Compound; Space group; Case; Method; Result; measured
LaGeP2; C2/m; -; r²SCAN+rVV10; "density 5.20 g/cm³; energy above competing phases 84 meV/atom; cohesive energy 4.73 eV/atom; states at Fermi level 0.11 per eV per atom"; -
Ag2FeSbC2O4F12; Cm; -; r²SCAN+rVV10; "density 3.38 g/cm³; energy above competing phases 62 meV/atom; cohesive energy 4.21 eV/atom"; -
CaY₂O₄; I4̄2d, no. 122; -; r2SCAN; formation energy -3.59 eV per atom; -
Cs2MoO3(O2); P1; -; r2SCAN; formation energy -1.90 eV per atom; -
MnTi₂Se₆; P3̄1m, no. 162; element: Mg; r²SCAN+rVV10; "mean binding energy of Mg in the voids 2.32 eV; mean voltage on filling with Mg 1.16 V; swelling on filling with Mg 12.0 %; Mg atoms taken up per formula unit 1; energy above rivals once filled with Mg 62 meV per atom"; -
Hf2TeO6; P21/c; -; r²SCAN+rVV10; formation energy -2.93 eV per atom; -
silicon nitride (Si₃N₄); Pnma, no. 62; -; r2SCAN; "shear modulus 174 GPa; Young's modulus 432 GPa"; "Si3N4 (hexagonal): Young's modulus = 310 GPa; Si3N4 (β, P63/m): shear modulus = 122 GPa"
FePd₂Be₃; P4/mmm, no. 123; -; LDA; "density 8.27 g/cm³; energy above competing phases 32 meV/atom; states at Fermi level 0.42 per eV per atom"; -